Computed values

Task: estimate the MACE-MPA-0 (machine-learned potential) result for InGa3P2As2 in R3m (shear strain of +2.25% between the [0001] and [1-100] directions) (remark: without LO-TO splitting).
Answer: highest zone-center phonon 342 cm-1

Task: estimate the PBEsol result for Ba2HfS2Se2 in I4/mmm (remark: without LO-TO splitting).
Answer: highest zone-center phonon 359 cm-1

Q: What does PET-OMat-S (machine-learned potential) give for magnesium scandium iridium boride (Mg2Sc2Ir4B) in I4/mmm (remark: without LO-TO splitting)?
A: The highest zone-center phonon is 678 cm-1.

Task: estimate the HSE06 result for Sc2SeS in R3m (remark: without LO-TO splitting).
Answer: highest zone-center phonon 353 cm-1

Task: estimate the CHGNet 0.3.0 (machine-learned potential) result for intermetallic CoPdAgIn in Pmmm (remark: doubtful: it relaxed to a cell whose proportions differ from the given one's by over 8%; without LO-TO splitting).
Answer: highest zone-center phonon 203 cm-1

Q: What does r2SCAN give for yttrium silver selenide (YAgSe2) in C2/m (remark: without LO-TO splitting)?
A: The highest zone-center phonon is 204 cm-1.

Task: estimate the PBEsol result for Hf3ZrCN3 in Pm-3m (ε_biax = +1.6% in the (110) plane) (remark: without LO-TO splitting).
Answer: highest zone-center phonon 571 cm-1

Task: estimate the r2SCAN+D3(BJ) result for chalcopyrite AgAlS2 (remark: without LO-TO splitting).
Answer: highest zone-center phonon 451 cm-1

Q: What does r2SCAN give for intermetallic PdPt5Cu2 in I4/mmm (remark: without LO-TO splitting)?
A: The highest zone-center phonon is 237 cm-1.

Q: What does r2SCAN give for Ga2AlP2N in Cm (remark: without LO-TO splitting)?
A: The highest zone-center phonon is 677 cm-1.

Task: estimate the PET-OMAD-S (machine-learned potential) result for NbWCuAl3 in R3m (remark: without LO-TO splitting).
Answer: highest zone-center phonon 555 cm-1

Q: What does r2SCAN give for barium nickel oxide (BaNi3O4) in Cmmm (remark: doubtful: the run may have ended in a false, metastable or unconverged electronic or spin state; without LO-TO splitting)?
A: The highest zone-center phonon is 1284 cm-1.

Q: What does HSE06 give for lanthanum palladium zinc germanide (LaPdZnGe2) in I-4m2 ((110) in-plane biaxial strain of +2%, no out-of-plane cell relaxation) (remark: without LO-TO splitting)?
A: The highest zone-center phonon is 211 cm-1.

Q: What does PBEsol give for Mg2Pb3 in R-3m (+2.4% shear strain between [0001] and [11-20]) (remark: without LO-TO splitting)?
A: The highest zone-center phonon is 202 cm-1.

Task: estimate the PET-OMAD-S (machine-learned potential) result for hexagonal HfB2 (-1% [1-100] uniaxial strain) (remark: without LO-TO splitting).
Answer: highest zone-center phonon 790 cm-1

Task: estimate the MACE-MPA-0 (machine-learned potential) result for InGa2BN4 in R3m (remark: without LO-TO splitting).
Answer: highest zone-center phonon 1047 cm-1

Q: What does HSE06 give for L12 Mg3In in Pm-3m (remark: without LO-TO splitting)?
A: The highest zone-center phonon is 236 cm-1.

Task: estimate the PET-MAD-S 1.6 (machine-learned potential) result for Ga2Al4N3As3 in P3m1 (remark: without LO-TO splitting).
Answer: highest zone-center phonon 749 cm-1

Q: What does HSE06 give for Ru3Zn in Pmmm (remark: without LO-TO splitting)?
A: The highest zone-center phonon is 285 cm-1.

Task: estimate the PBEsol result for Sn2Si2CGe3 in Amm2 (at p = 2 GPa) (remark: without LO-TO splitting).
Answer: highest zone-center phonon 519 cm-1

Task: estimate the r2SCAN result for NaAgYInI6 in R3 (ε_biax = +2% in the (0001) plane) (remark: without LO-TO splitting).
Answer: highest zone-center phonon 153 cm-1

Q: What does HSE06 give for intermetallic Ta2Pt in I4/mmm (remark: without LO-TO splitting)?
A: The highest zone-center phonon is 175 cm-1.

Q: What does LDA give for L1₂-ordered Pt3Ag (-0.8% [001] uniaxial strain) (remark: without LO-TO splitting)?
A: The highest zone-center phonon is 219 cm-1.

Q: What does PBEsol give for intermetallic Nb3Ni2 in I4/mmm (remark: without LO-TO splitting)?
A: The highest zone-center phonon is 240 cm-1.